Simulation summary

aqueous complexation reaction [In(H2O)6]3+ + C6H5N3 = [In(C6H5N3)(H2O)5]3+ + H2O, ligand, in any protonation state: benzotriazole
functional: PBE0-D3(BJ)/SMD//B3LYP-D4 with no outer waters
remark: the same calculation in ωB97M-V/SMD missed its lab check; the method's mean absolute error on like measurements is 8.8 log units
decadic logarithm of the complexation constant at 25 °C: 1.2

the aqueous cleavage of the Y-O bond of Y(OH)2(H2O)-OSi(OH)3 (a cluster model of a silicate of Y) by F⁻, 3 further explicit waters, etchant at 1 mol/L, a path on which the metal first binds the new group
functional: ωB97M-V/SMD//B3LYP-D4
remark: this method missed its lab check; the vibrations don't confirm a saddle; includes the metal's uptake of water; the metal may hold too few waters; forms with a further bridge, which can be much lower, were left out
electronic energy of the third saddle point (Y-O breaking) relative to the separated-reactant limit: -107.3 kJ/mol

Al3Sc (scandium trialuminide) [Pm-3m, cubic], freestanding 0.71-nm-thick (111)-oriented thin film, slab of 3 atomic layers, ordered O adlayer (3.5 atoms/nm²) on the top surface, 300 K, transport along [10-1]
functional: r2SCAN meta-GGA
remark: not checked against measurements
Sharvin conductance per width G_Sh/W at a Fermi-level offset of -0.2 eV: 3.86 G₀/nm
Sharvin conductance per width G_Sh/W at a Fermi-level offset of -0.1 eV: 3.79 G₀/nm
Sharvin conductance per width G_Sh/W at a Fermi-level offset of +0.1 eV: 3.08 G₀/nm
Sharvin conductance per width G_Sh/W at a Fermi-level offset of +0.2 eV: 3.05 G₀/nm

gas-phase reaction SnH3(iPr) → SnH4 + propene
functional: transition-state theory on ωB97M(2)//PBE0-D3(BJ)
remark: not checked against measurements
log10 k∞ (s⁻¹) at 200 °C: -25.9
log10 k∞ (s⁻¹) at 300 °C: -19.0
log10 k∞ (s⁻¹) at 400 °C: -14.1

surface-bound Ir(PF3)2 on IrSi (011) in the b < a < c axis setting, Si-terminated
functional: rev-vdW-DF2
sum of net atomic Bader charges over the adsorbate: -0.45 e
change in work function due to adsorption of one adsorbate per 1.57 nm²: 0.14 eV
largest harmonic frequency of the adsorbed species: 851 cm^-1

tetragonal lead titanate [P4mm, tetragonal], ruthenium interstitial defect, chemical potentials referenced to the elemental phases
functional: HSE06 hybrid DFT
remark: a lower state may be missing; a hybrid suits this metal reservoir poorly; not checked against measurements
defect formation energy at mid-gap: 2.61 eV
q minimizing the formation energy E_f(q) at E_F = E_g/2 above the VBM: 1 e
E_f(q = +4, E_F = E_VBM): -2.00 eV
E_f(q = +3, E_F = E_VBM): -1.38 eV
E_f(q = +2, E_F = E_VBM): -0.32 eV
E_f(q = +1, E_F = E_VBM): 1.04 eV

OH-terminated amorphous SiO2 (4.1 OH nm⁻²), inhibitor layer of bis(dimethylamino)dimethylsilane (bound by SiMe2(NMe2)2 + H* → SiC4H12N* + C2H7N), surface cell area 1.45 nm²
functional: r²SCAN+rVV10
remark: this method missed its lab check on layers' densities and losses; one patch of a glass that a learned potential made; the slab has a lower form
coverage-dependent reaction energy per added molecule (0 to 0.7 molecules per nm²): -1.47 eV
coverage-dependent reaction energy per added molecule (0.7 to 1.4 molecules per nm²): -0.77 eV
coverage-dependent reaction energy per added molecule (1.4 to 2.1 molecules per nm²): -1.12 eV
coverage-dependent reaction energy per added molecule (2.1 to 2.8 molecules per nm²): -0.52 eV

reaction Ta(N(CH3)2)N* → Ta(N(CH3)2)* + N* on N-terminated ε-TaN(10-11)
functional: harmonic transition-state theory on optB88-vdW//rev-vdW-DF2
remark: the same calculation in rev-vdW-DF2 missed its lab check on barriers; the saddle has no imaginary mode on a rigid slab
log10 of the forward rate constant in s⁻¹ at 200 °C: -1.6
log10 of the forward rate constant in s⁻¹ at 300 °C: 0.8
log10 of the forward rate constant in s⁻¹ at 400 °C: 2.6
log10 of the reverse rate constant in s⁻¹ at 300 °C, per site at unit coverages: 9.0

Si2CN4 (silicon carbodiimide nitride) [Aea2, orthorhombic], boron interstitial defect, chemical potentials referenced to the elemental phases
functional: HSE06 hybrid DFT
remark: a lower state may be missing; not checked against measurements
E_f(q = -2, E_F = E_VBM): 10.47 eV
E_f(q = -3, E_F = E_VBM): 15.51 eV

silicon vacancy close to the Si(001)/Si3N4 interface, 1.1 Å from interface 2 into the Si, bonds to 2 N and 2 Si
functional: r2SCAN meta-GGA
remark: one site in one model; includes a wider rearrangement of the stack; the same calculation in HSE06 missed its lab check
U_eff = E(q+1) + E(q−1) − 2E(q) at q = -1: 0.42 eV

pair of neutral He and V atoms in vacuum, energy: CM frame, scattering: classical, potential: repulsive part, state: lowest found
functional: scalar-relativistic r²SCAN
remark: not checked against measurements
transport cross-section σ_tr at E = 100 eV: 1.23 Å²
transport cross-section σ_tr at E = 300 eV: 0.574 Å²
transport cross-section σ_tr at E = 1000 eV: 0.218 Å²
transport cross-section σ_tr at E = 3000 eV: 0.0699 Å²

polar Pca2₁ phase of HfO2 with 6.25 cat.% Y and F on 3.12% of anion sites, stress-free cell, one SQS of composition Hf30Y2O62F2, uniform +P to -P reversal, polar ↔ spacer layers
functional: r²SCAN+rVV10
remark: not checked against measurements
energy offset of the reversed-polarization state from the starting state, without dopant migration: 35.8 meV per formula unit
P_s = ΔP/2 along the c axis: 51.1 μC cm⁻²

WC (tungsten carbide) [P-6m2, hexagonal], free-standing wire, 1.19 nm across and running along [10-10],, W27C27 per period, 54 atoms in total
functional: r2SCAN meta-GGA
remark: not checked against measurements; magnetic here, unlike the bulk, perhaps spuriously
per-atom excess energy E_exc vs. bulk (0 K): 0.971 eV per atom
energy relative to bulk, normalised to the nominal surface area (T = 0 K): 4.44 J m⁻²

pair of neutral Zn and Sr atoms in vacuum, energy: CM frame, scattering: classical, potential: repulsive part, state: lowest found
functional: scalar-relativistic Hartree-Fock
remark: not checked against measurements
transport cross-section σ_tr at E = 100 eV: 4.16 Å²
transport cross-section σ_tr at E = 300 eV: 2.49 Å²
transport cross-section σ_tr at E = 1000 eV: 1.39 Å²
transport cross-section σ_tr at E = 3000 eV: 0.731 Å²

Ir(111)/wz-GaN(0001)/Ir(111) heterostructure under short-circuit conditions, single-domain slab with 8 cation planes, fcc iridium strained to fit it, atomically abrupt interfaces, plane 1 at the tail end of the polarization vector
functional: r²SCAN+rVV10
remark: not checked against measurements
mean cation Bader charge q_Bader in cation plane 1: 1.60 e
mean cation Bader charge q_Bader in cation plane 2: 1.62 e
mean cation Bader charge q_Bader in cation plane 3: 1.62 e
mean cation Bader charge q_Bader in cation plane 4: 1.62 e
mean cation Bader charge q_Bader in cation plane 5: 1.62 e
mean cation Bader charge q_Bader in cation plane 6: 1.62 e

InGaZnO4 with an amorphous structure, Ga atom (neighbours O at 1.89, 1.97, 1.98 and 2.04 Å; H at 1.57 Å; nearest metal Zn at 2.67 Å; 1.57 Å from the defect) at interstitial H (charge -1; as H on metal; nearest metals Ga at 1.6 Å, In at 2.5 Å, In at 2.8 Å, In at 3.1 Å and Ga at 3.2 Å)
functional: r2SCAN meta-GGA
remark: not checked against measurements; a learned potential made the glass; usually not the lowest form at this charge; without the cell's charged background, about 0.2 eV higher per unit of positive charge; with the core hole its sign may differ
Ga 1s XPS binding energy shift (initial-state approximation) referenced to the mean of all Ga sites in the defect-free film: -0.13 eV
initial-state Ga 1s core-level binding energy shift relative to the same atom in the defect-free structure: -0.25 eV

wurtzite AlN with Zn on 8.33% of the cation sites and Ti on 8.33% of the cation sites, (0001) film at +3% biaxial strain, one quasi-random Al40Zn4Ti4N48 cell
functional: r2SCAN meta-GGA
remark: not checked against measurements
cell length a: 3.235 angstrom
c-axis lattice parameter: 4.884 angstrom

reaction SOCl2(g) + e⁻ → SCl2⁺(g) + O⁻(g) + e⁻
functional: PBE0-D3(BJ)//ωB97X-D3(BJ)
remark: not checked against measurements
E_th (thermochemical, 0 K): 12.32 eV

pristine (010) facet of Pnma NiSi (smallest lattice constant b), surface Si atom (bonded to 4 Ni and Si, and to C of the adsorbate; 0.1 Å above the adsorbate-free surface's top heavy atom) beside intact adsorbed EtCOOH, areal coverage of 0.89 per square nanometer
functional: r²SCAN+rVV10
remark: the thin slab distorts; the surface is metastable, as it has a lower form; at best metastable, as a reacted form is lower; a bond of the surface opens
distance from Si to its nearest bonded Ni neighbour: 2.29 angstrom
maximum bond distance r_max(Si–Ni): 2.38 angstrom
length of the Si–Si bond: 2.54 angstrom
d(Si–C_ads): 2.01 angstrom

aqueous complexation reaction [Al(H2O)6]³⁺ + Cl⁻ = [AlCl(H2O)5]²⁺ + H2O
functional: PBE0-D3(BJ)/SMD//B3LYP-D4 with no outer waters
remark: the same calculation in ωB97M-V/SMD missed its lab check; the method's mean absolute error on like measurements is 8.8 log units
decadic logarithm of the complexation constant at 25 °C: 7.7

Mo(NtBu)2(NMe2)2 adsorbed on Si(100)-(2×1), with one OH and one H on each dimer, and every OH on the same side of the row, associative (non-dissociative) adsorption at 0.42 nm⁻²
functional: rev-vdW-DF2//r²SCAN+rVV10
remark: not checked against measurements; at best metastable, as a reacted form is lower in r2SCAN+rVV10
adsorption energy E_ads (negative = exothermic): -0.91 eV

amorphous-phase Al2O3, reaction Al-O + HF → Al-F + H-O of one molecule with one Al-O bond, for one 1.88 Å Al–O bond chosen for its low-energy transition state, attacked Al coordinated by 5 O, leaving O by 3 Al, Al–O–Al angles 94° and 131° to that bond
functional: rev-vdW-DF2 on r²SCAN+rVV10 geometries
remark: not checked against measurements; a learned potential made the glass; other bonds change too; the search is unsure in glasses with a metal
energy of the unreacted molecule adjacent to the bond vs. the isolated molecule and guest-free glass: -0.47 eV

wurtzite beryllium oxide [P6_3mc, hexagonal], pair made of an oxygen-site vacancy and an oxygen-site vacancy, charge +2, atom: O with 5 Be at 1.65 to 2.06 Å, 2.6 Å from the defect
functional: PBEsol ΔSCF on r²SCAN geometries
remark: such values missed their lab check
O 1s XPS chemical shift relative to the defect-free host: 1.20 eV

the fifth transition state in the aqueous cleavage of the Si-N bond of SiF3-N(SiH3)2 (a cluster model of silicon nitride) by NH2O⁻, 3 further explicit waters, etchant at 1 mol/L, associative path; at this point: H transfer
functional: B3LYP-D4/C-PCM
silicon–nitrogen separation along the bond to the leaving group: 1.958 angstrom
imaginary frequency (absolute value): 1072 cm^-1